DFT results

Al1 As1 S1 Zn1 (Pmn21, #31) was studied in HSE06 hybrid DFT, where its theoretical least direct gap equals 2.59 eV.